VNbCd2O7 (Ima2, no. 46) | r2SCAN | net spin moment 0.0 μ_B/atom